Simulation summary

r2SCAN predicts that Sc substituting for Hf (15-fold site) in Hf2TiPd4As4 (P1) (1 in 6) has a calculated energy gap between occupied and unoccupied states of 0.000 eV.

BLYP+D3 gives a magnesium dopant on a gallium site (MgGa) (next to 3 As and 1 P) in ordered In0.5Ga0.5P0.25As0.75 (Pm) (doped with 12.5% magnesium) a calculated energy gap between occupied and unoccupied states of 0.000 eV.

PBEsol predicts that a neutral vacant lanthanum site (VLa) in LaPd3S4 (Pm-3n) (32-atom simulation cell) has a calculated energy gap between occupied and unoccupied states of 0.000 eV.

LDA gives a tin dopant on a gallium site (SnGa) in ordered In0.75Ga0.25Se (Pmm2) (1 in every 4 substituted) a calculated energy gap between occupied and unoccupied states of 0.000 eV.

ωB97X gives a neutral vacant selenium site (VSe) (site 3 of 5) in ordered Sn0.75Ge0.25S0.75Se1.25 (P3m1) (48-atom simulation cell) (remark: doubtful: the run may have ended in a false, metastable or unconverged electronic or spin state) a calculated energy gap between occupied and unoccupied states of 0.000 eV, a cell spin magnetic moment of 0.500 μB and a highest spin magnetic moment among all atomic sites of 0.051 μB.

HSE06 gives a neutral vacant nitrogen site (VN) (next to 4 Ta) in MgTa2N4 (Cmcm) (42-atom simulation cell) a calculated energy gap between occupied and unoccupied states of 0.000 eV.

PBEsol gives a zirconium dopant on a scandium site (ZrSc) in LiSc2RuO6 (P21/c) (1 in every 8 substituted) (remark: not the ground state) a calculated energy gap between occupied and unoccupied states of 0.000 eV.

r2SCAN0 predicts that a germanium dopant on an indium site (GeIn) (site 3 of 4) in ordered InTe0.25S0.75 (Pm) (doped with 6.25% germanium) has a calculated energy gap between occupied and unoccupied states of 1.517 eV, a cell spin magnetic moment of 1 μB and a highest spin magnetic moment among all atomic sites of 0.190 μB.

HSE06 gives a sulfur dopant on a selenium site (SSe) (next to 3 As) in Sn2As2Se5 (P-3m1) (1 in every 20 substituted) a calculated energy gap between occupied and unoccupied states of 0.360 eV.

rev-vdW-DF2 gives a tungsten dopant on an arsenic site (WAs) in Sb2AsS2 (C2/m) (1 in every 6 substituted) (remark: doubtful: a missing or small moment may come from starting with too little spin, or none) a calculated energy gap between occupied and unoccupied states of 0.000 eV.

HSE06 gives a neutral vacant silicon site (VSi) in Nb2RuSi2 (C2/m) (30-atom simulation cell) a calculated energy gap between occupied and unoccupied states of 0.000 eV.

HSE06 gives a tin dopant on a gallium site (SnGa) (site 4 of 4) in In3Ga4P7 (R3m) (1 in every 12 substituted) a calculated energy gap between occupied and unoccupied states of 0.000 eV.

WC gives a neutral vacant chromium site (VCr) in CrGa3 (P42/mnm) (32-atom simulation cell) a calculated energy gap between occupied and unoccupied states of 0.000 eV.

PBEsol gives a tin dopant on an antimony site (SnSb) (site 1 of 4) in ordered AlP0.125As0.375Sb0.5 (R3m) (doped with 8.33% tin) a calculated energy gap between occupied and unoccupied states of 0.000 eV.

PBEsol gives a neutral vacant indium site (VIn) (9-fold site) in NaInSb (P1) (36-atom simulation cell) a calculated energy gap between occupied and unoccupied states of 0.000 eV.

HSE06 predicts that a neutral Zn interstitial in ZnV2O6 (Amm2) (36-atom cell) has a calculated energy gap between occupied and unoccupied states of 1.266 eV and a highest spin magnetic moment among all atomic sites of 0.768 μB.

DD-r2SCANH gives neutral nitrogen at an interstitial site (N_i) in CaF2 (Pnma) (48-atom simulation cell) a calculated energy gap between occupied and unoccupied states of 6.630 eV, a cell spin magnetic moment of 1 μB and a highest spin magnetic moment among all atomic sites of 0.525 μB.

AM05 gives ordered Sn0.25Ge0.125Si0.625 (P3m1) a calculated energy gap between occupied and unoccupied states of 0.000 eV.

LDA (VWN) gives C substituting for N (site 1 of 8) in Sc2InAlN4 (Pmm2) (12.5% C) a calculated energy gap between occupied and unoccupied states of 0.000 eV.

r2SCAN predicts that a platinum dopant on a germanium site (PtGe) in GeBi2Te4 (R-3m) (1 in every 4 substituted) has a calculated energy gap between occupied and unoccupied states of 0.079 eV.

RS-DDH predicts that a germanium dopant on a bismuth site (GeBi) in CaBiS2Cl (C2/m) (1 in every 6 substituted) has a calculated energy gap between occupied and unoccupied states of 1.648 eV, a cell spin magnetic moment of 1 μB and a highest spin magnetic moment among all atomic sites of 0.279 μB.

mBEEF predicts that a neutral vacant gallium site (VGa) (site 1 of 7) in Ga7PSb6 (P1) (28-atom simulation cell) has a calculated energy gap between occupied and unoccupied states of 0.000 eV.

rev-vdW-DF2 gives an arsenic dopant on a tellurium site (AsTe) in MgCu2GeTe4 (I-42m) (doped with 25% arsenic) a calculated energy gap between occupied and unoccupied states of 0.000 eV.

PBEsol predicts that a chlorine dopant on a sulfur site (ClS) (site 2 of 4) in a sheet of ordered Hf0.8Zr0.2S1.6Te0.4 (1 in every 24 substituted) has a calculated energy gap between occupied and unoccupied states of 0.000 eV.

PBEsol gives a tin dopant on a gallium site (SnGa) (next to 1 As, 2 P and 1 Sb) in Ga3PAsSb (Pmn21) (1 in every 12 substituted) a calculated energy gap between occupied and unoccupied states of 0.000 eV.

OFR2 predicts that Y4CSn2 (I4/mmm) has a calculated energy gap between occupied and unoccupied states of 0.000 eV.

SOGGA11-X predicts that a silver dopant on a tin site (AgSn) in Sr3Sn2O7 (Cmcm) (1 in every 8 substituted) has a calculated energy gap between occupied and unoccupied states of 3.187 eV, a cell spin magnetic moment of 1 μB and a highest spin magnetic moment among all atomic sites of 0.349 μB.

r2SCAN predicts that neutral oxygen at an interstitial site (O_i) in ordered Ga1.25Al0.75NP (R3m) (48-atom simulation cell) has a calculated energy gap between occupied and unoccupied states of 0.000 eV.

r2SCAN predicts that a sulfur dopant on a tellurium site (STe) in Cd2HgSe2Te (P3m1) (1 in every 4 substituted) has a calculated energy gap between occupied and unoccupied states of 0.159 eV.

mBEEF predicts that a neutral indium antisite on the arsenic site (InAs) (site 2 of 4) in In2AlPAs2 (P3m1) (48-atom simulation cell) has a calculated energy gap between occupied and unoccupied states of 0.000 eV.

r2SCAN gives a neutral native gallium interstitial (Ga_i) in AgGaTe2 (P-4m2) (32-atom simulation cell) a calculated energy gap between occupied and unoccupied states of 0.000 eV.

HSE06 gives B substituting for Ge (site 3 of 5) in SnGe5 (P63mc) (1 in 40) a calculated energy gap between occupied and unoccupied states of 0.000 eV.